r²SCAN+rVV10 gives a single Mg adatom at a B step (with a triangular microfacet) of Zn(0001) an energy change for attachment to the step from the lower terrace, relative to the terrace site of -0.883 eV.
DFT-r2SCAN predicts that an H atom (neighbours In at 1.79 Å (which has 5 O), Zn at 1.84 Å (3 O); nearest O at 2.46 and 2.52 Å) at an O vacancy with one H 3.0 Å away (charge -1; as H on metal; the missing O was bonded to 1 Ga and 2 Zn; the metals nearest to the vacant site are Ga at 1.6 Å, Zn at 1.7 Å, Zn at 2.0 Å, Zn at 3.0 Å and Zn at 3.2 Å) in amorphous oxide with a metal composition of In:Ga:Zn = 5:1:3 (remark: such values missed their lab check, which had only other elements; a learned potential made the glass; it may ionize in a larger cell; metals trap two of the electrons, and in HSE06 such forms are almost never as stable as charge +1) has a ²H quadrupole coupling constant C_Q of 0.045 MHz and an EFG tensor asymmetry of 0.60.
HSE06-D3(BJ)//r²SCAN+rVV10 predicts that the reaction N-H* + N-Al(NH2)2* → (N)2Al(NH2)* + NH3 (condensation; following N-H* + AlMe3 → N-AlMe2* + CH4 and then N-AlMe2* + NH3 → N-AlMe(NH2)* + CH4 and then N-AlMe(NH2)* + NH3 → N-Al(NH2)2* + CH4; the grafted Al is bonded to one N and two NH2 of the surface) on (0001) face of β-Si$_3$N$_4$ bearing 6.0 NH$_2$ and 6.0 NH per 100 Å² (cell area 1.50 nm²) (remark: not checked against measurements) has a reaction energy to the separated products of 1.27 eV, an E$_{rxn}$ to the separated products, at the best site found of 0.31 eV, a reaction energy to the adsorbed products, before desorption of 0.45 eV and an energy of desorption of the volatile reaction product of 0.81 eV.
r²SCAN+rVV10 gives the band of the antisymmetric C-H stretch of CH3 bonded to In (4 modes per cell) at the reacting site after the step InMe3 → InMe2* + Me* on clean Rh(111) (1.0 nm² surface cell) (remark: the product may have lower forms) an avg. bond length (stretching bonds) of 1.092 Å and a k$_∥$ (Cartesian, interatomic, along the bond) of 30.7 eV/Å².
a mean-field microkinetic model on RPBE//rev-vdW-DF2 (worse than guessing on published processes) gives thermal ALD of Ni2Al3 on Al-terminated Ni2Al3(10-11) from NiCp(NO), then Al(CH3)3, then H2 (doses: 10 Pa for 2 s then 100 Pa for 10 s then 100 Pa for 10 s, with 5 s purges) (remark: this model missed its lab check; growth from the precursor alone may be false; the model has no sink for the precursor's carbon, so any that stays limits growth; saturation is unsure, as dense layers rebuild the surface; no growth of Ni2Al3, with solid C favoured; that may be false, as this functional puts deposition too far uphill; the co-reactant alone keeps depositing its own metal) a net GPC (Al, 300 °C) of 0.00 atoms/nm², a net GPC (Ni, 300 °C) of 0.00 atoms/nm², a net GPC (Al, 400 °C) of 0.00 atoms/nm² and a net GPC (Ni, 400 °C) of 0.00 atoms/nm².
r²SCAN+rVV10 gives GaMe3 adsorbed on bare 4H-SiC(11-20) (coverage 0.93 per nm², reacted: split into GaC2H6 (on C) and CH3 (on Si), 1 Ga-C bond opened) (remark: this method missed its lab check; other products may be lower) a reactive chemisorption energy, gas-phase reference (negative = exothermic) of -3.31 eV.
ωB97X-D3(BJ) predicts that the gas-phase ligand exchange CoCl2 + SiH(CH3)3 → CoHCl + SiCl(CH3)3 has an entropy of reaction at 298 K and 1 bar of 4.1 J/(mol K) and a zero-point energy difference (products minus reactants) of -5.6 kJ/mol.
HSE06-D3(BJ)//r²SCAN+rVV10 gives the etch step (*Ge)(*Si)GeF2 + F2(g) → (*Si)GeF3 + *GeF (F2 breaking the Ge-Ge back bond; once the site has reacted with 1 F2) on F-terminated Si$_{0.5}$Ge$_{0.5}$(100)-(2×1) with one F per dimer atom (at the Ge initially bonded to F at 1.72 and 1.78 Å, Si at 2.40 Å and Ge at 2.43 Å, breaking its 2.43 Å bond, 1.22 nm² cell) (remark: its k-points omit Γ, so the gap may be too wide; one random arrangement of the alloy) a computed energy gap E$_g$ of the thin slab with its surface states prior to the reaction of 1.91 eV, an E$_{HOMO}$ − E$_{vac}$ of the slab before reaction of -7.39 eV, an energy of the lowest unoccupied state of the initial slab, referenced to vacuum of -5.48 eV, a computed HOMO–LUMO gap of the thin slab after the step (including surface states, any gaseous product removed) of 2.07 eV, a vacuum-referenced energy of the slab's highest occupied state after reaction and desorption of any volatile product of -7.64 eV and a slab LUMO energy vs. vacuum after reaction, with any gas-phase product removed of -5.57 eV.
r²SCAN on HSE06 geometries predicts that C on O's site next to Ge on Al's site in α-Al2O3 [R-3c] (charge +1, spin 1, about C1 symmetry, nucleus: Al with 5 O at 1.82 to 2.04 Å and 1 C at 2.11 Å, 2.11 Å from the atom with the most spin) has an e²qQ/h of ²⁷Al of -4.01 MHz and a spin-up minus spin-down electron count in the atom's Voronoi cell of 0.035 electrons.
binary-encounter-Bethe (BEB) theory on G0W0 levels//ωB97X-D3(BJ) predicts that gaseous AsOF3 (name: trifluorooxoarsenic) (remark: not checked against measurements) has an electron energy at the ionization cross section maximum of 109 eV.
DFT-PBEsol gives a single Rh adatom on Hf(0001) (remark: the same calculation in r2SCAN+rVV10 missed its lab check on barriers) a hopping diffusion barrier E$_{hop}$ along the lowest-barrier direction of 0.370 eV.
rev-vdW-DF2 gives a parallel MoSi$_2$N$_4$ bilayer sliding from AbBcBbA BcCaCcB to AbBcBbA CaAbAaC stacking (compressed along the stacking direction at 8 GPa, stacking written bottom first, anions in caps) (remark: not checked against measurements; this method probably binds layers somewhat too strongly) an activation energy for interlayer sliding of 38.05 meV per unit cell and an area-normalised energy barrier to interlayer sliding of 5.213 meV Å⁻².